First-principles data

amorphous-phase InGaZnO4, In atom (bonded to 5 O; to 6 O without the defect; 2.38 Å from the defect) at an O vacancy holding one H (charge +1; as H on metal; the missing O was bonded to 3 In and 1 Zn; nearest metals Zn at 1.8 Å, In at 2.1 Å, In at 2.4 Å, In at 2.5 Å and Ga at 3.6 Å) by DFT-r2SCAN (remark: not checked against measurements; a learned potential made the glass; without the cell's charged background, about 0.2 eV higher per unit of positive charge; with the core hole its sign may differ) => initial-state ΔBE(In 1s) vs. the In mean in the defect-free film 0.48 eV, initial-state ΔBE(In 1s) vs. the same atom without the defect 0.50 eV